Computed values

In4SiS3 (Cmmm) by PET-OMAD-S (machine-learned potential) → energy per atom referenced to the I4/mmm atomic arrangement 24.96 meV/atom